Simulation summary

| Crystal | Theory | Remark | Result |
|---|---|---|---|
| I41/amd ZrSiO4(100) on Cmc21 Ag2GeS3(010) | r2SCAN+rVV10 | - | W_sep 0.472 J m-2; minimum atom–atom distance between film and substrate 1.90 Å; interface dipole (ID) -0.418 eV |
| P63/mmc Ru(0001) on Pbcn AlTaO4(010) | r2SCAN+rVV10 | this method failed a lab check: work of separation | W_sep 1.56 J m-2 |
| P213 RhSi(110) on R-3c AlF3(10-14) | r2SCAN+rVV10 | this method failed a lab check: work of separation | W_sep 0.453 J m-2 |
| Ag(111)/Na2PtO2(001) | r2SCAN+rVV10 | this method failed a lab check: work of separation | W_sep 0.667 J m-2 |
| P63/mmc K3Bi(0001) on Fm-3m Tl2PtCl6(111) | r2SCAN+rVV10 | - | W_sep 0.785 J m-2; minimum atom–atom distance between film and substrate 2.88 Å; interface dipole (ID) -3.02 eV |
| Pm-3m LaMg(100) on Fm-3m TaC(100) | r2SCAN+rVV10 | - | W_sep 1.94 J m-2; minimum atom–atom distance between film and substrate 2.60 Å; Φ(film) − Φ(substrate) -1.07 eV |
| rhombohedral GeTe(11-20)/CuInSe2(101) | r2SCAN+rVV10 | - | W_sep 0.502 J m-2; minimum atom–atom distance between film and substrate 2.48 Å; interface dipole (ID) -0.364 eV |
| Fe2O3(10-11)/SnO2(100) | r2SCAN+rVV10 | - | W_sep 1.28 J m-2; minimum atom–atom distance between film and substrate 1.94 Å; interface dipole (ID) -0.123 eV |
| Pca21 ZrO2(210) on P21 HfZrO4(102) [ferroelectric hafnia (210)], fit 3 | r2SCAN+rVV10 | - | W_sep 3.53 J m-2; minimum atom–atom distance between film and substrate 2.11 Å; interface dipole (ID) -0.0575 eV |
| YH2(111)/NdSb(100) | r2SCAN+rVV10 | - | W_sep 1.21 J m-2; minimum atom–atom distance between film and substrate 2.41 Å; Φ(film) − Φ(substrate) -1.13 eV |
| Cmcm ScSi(111) on I-42m Cu2ZnGeS4(001) | r2SCAN+rVV10 | this method failed a lab check: work of separation | W_sep 1.11 J m-2 |
| Mn2Au(001)/LuTaO4(11-1) | r2SCAN+rVV10 | this method failed a lab check: work of separation | W_sep 1.14 J m-2 |
| Cu(001) on La2SiO5(100) (X1 oxyorthosilicate structure) | r2SCAN+rVV10 | this method failed a lab check: a work of adhesion's change between two substrates | W_sep 1.13 J m-2; metal–substrate work of adhesion Wa (not exceeding 2σ_metal) 1.13 J m-2; equilibrium wetting angle θeq 116 deg |
| BaTe3(001)/cubic PbTiO3(100) | r2SCAN+rVV10 | - | W_sep 0.245 J m-2; minimum atom–atom distance between film and substrate 3.12 Å; interface dipole (ID) 0.245 eV |
| P63/mmc MoTe2(0001) on I-42m Ag2BaGeS4(110) | r2SCAN+rVV10 | - | W_sep 0.431 J m-2; minimum atom–atom distance between film and substrate 2.75 Å; interface dipole (ID) -0.403 eV |
| Fm-3m MgO(100) on I-42m Cu2CdSiTe4(001) | r2SCAN+rVV10 | - | W_sep 0.552 J m-2; minimum atom–atom distance between film and substrate 2.01 Å; interface dipole (ID) -1.14 eV |
| P63/mmc La(0001) on Pmmn Ag3Sn(001) | r2SCAN+rVV10 | - | W_sep 2.15 J m-2; minimum atom–atom distance between film and substrate 3.01 Å; Φ(film) − Φ(substrate) -1.02 eV |
| P21/c ZrO2(111) on P4/nmm PrOI(001) | r2SCAN+rVV10 | - | W_sep 0.302 J m-2; minimum atom–atom distance between film and substrate 3.14 Å; interface dipole (ID) 0.372 eV |
| CdZnTe2(100) [zincblende (110)]/CuGaSe2(110) | r2SCAN+rVV10 | - | W_sep 0.315 J m-2; minimum atom–atom distance between film and substrate 2.68 Å; interface dipole (ID) -0.367 eV |
| ErAs(100)/InGaO3(0001), lattice match 2 | r2SCAN+rVV10 | this method failed a lab check: work of separation | W_sep 1.26 J m-2 |
| Cmcm ScSi(010) on Cmcm ScGe(010), fit 3 | r2SCAN+rVV10 | - | W_sep 2.61 J m-2; minimum atom–atom distance between film and substrate 2.73 Å; Φ(film) − Φ(substrate) -0.160 eV |
| PtSi(011)/MoSi2(101) | r2SCAN+rVV10 | - | W_sep 2.51 J m-2; minimum atom–atom distance between film and substrate 2.23 Å; Φ(film) − Φ(substrate) -0.0988 eV |
| Nb5B6(010)/Mg2Si(111) | r2SCAN+rVV10 | this method failed a lab check: work of separation | W_sep 2.40 J m-2 |
| GaP(110)/cubic LaAlO3(110) | r2SCAN+rVV10 | - | W_sep 1.57 J m-2; minimum atom–atom distance between film and substrate 1.96 Å; interface dipole (ID) 1.70 eV |